Compound	Space group	Method	Result
Ta2NbMn	P4/mmm	DFT-r2SCAN	⟨V$_{Bader}$⟩(Ta) 16.7 Å³; ⟨V$_{Bader}$⟩(Nb) 16.5 Å³; ⟨V$_{Bader}$⟩(Mn) 14.5 Å³
Sn$_7$Ni$_2$La$_3$	Cmmm, no. 65	DFT-r2SCAN	unscreened intraband plasma energy 3.30 eV; unscreened plasma energy (minimum over polarisation directions) 2.32 eV; energy of the lowest plasmon mode 13.35 eV; plasmonic FOM (−Re ε/Im ε) at 633 nm 0.10; solar-weighted absorptance of an optically thick sample 40 %; visible light transmittance of a 10 nm film 23 %